DFT results

crystal & symmetry & functional & result \\
\hline
Er$_{3}$FeGe$_{3}$ & No. 63 & DFT-r2SCAN & average Bader volume of Er 17.1 Å³; average Bader volume of Fe 18.1 Å³; average Bader volume of Ge 24.5 Å³ \\
Sr$_{2}$CuAu$_{4}$Ge$_{3}$ & No. 115 & DFT-r2SCAN & imaginary dielectric function ε$_{2}$ (interband only) at 3 eV 8.5; imaginary dielectric function ε$_{2}$ (interband only) at 5 eV 6.0 \\
MgRu2Sb2 & I4/mmm & DFT-r2SCAN & Ru 4d electron count per atom (filled states) 7.7; ruthenium 4d band centre (filled states only, Fermi level at zero) -2.30 eV; Sb 5s electron count per atom (filled states) 1.6; antimony 5s band centre (filled states only, Fermi level at zero) -10.41 eV; Sb 5p electron count per atom (filled states) 3.4; antimony 5p band centre (filled states only, Fermi level at zero) -4.30 eV \\
Na$_{2}$CdAcF$_{8}$ & No. 47 & DFT-r2SCAN & formation energy per atom -3.05 eV/atom \\